PBE predicts that V substituting for Zr in AuBe5-type ZrNi5 (space group F-43m) (1 in 4) (remark: doubtful) has a density of states within about 0.4 eV of the Fermi level of 1.157 states/eV per atom and a net spin moment of the cell of 0.098 μB.
r2SCAN gives Hg_Al (site 3 of 3) in tetragonal ZrAl3 (16.7% Hg substitution) a density of states within about 0.4 eV of the Fermi level of 0.306 states/eV per atom.
PBE predicts that Nb substituting for Ti in C54 TiSi2 (space group Fddd) (1 in 12) has a density of states within about 0.4 eV of the Fermi level of 0.333 states/eV per atom.
LDA gives Si_i^0 in orthorhombic ZrTiSi2 (space group Pmn21) (32 atoms per supercell) a density of states within about 0.4 eV of the Fermi level of 0.437 states/eV per atom.